Computed values

Fe3RuO6 [Ia-3, No. 206] by r2SCAN+U -> shear modulus μ 72 GPa, Young's modulus 194 GPa
V3(BO3)2 [Pnnm, No. 58] by r2SCAN+U -> density 4.10 g/cm³, energy relative to competing phases 16 meV per atom
Zn2AuInO4 [R3m, No. 160], (11-20) slab by r²SCAN -> E_surf 1.08 J/m²
KNa2Sb [Fm-3m, No. 225] by HSEsol -> theoretical E_g^dir 1.45 eV, theoretical band gap including spin-orbit coupling 1.26 eV, density 3.06 g/cm³, energy relative to competing phases -7 meV per atom [measured: band gap 1.0 eV (cubic, p-type photocathode), band gap 1.0 eV]